{"compound": "Sn(NMe2)4 adsorbed on Si(110), with one H on each top Si atom", "system": "molecular adsorption, coverage 0.80 nm⁻²", "method": "r2SCAN+rVV10", "closest nonbonded contact between adsorbate N and surface H [angstrom]": 2.54, "maximum change in C–H bond length upon adsorption [angstrom]": 0.013}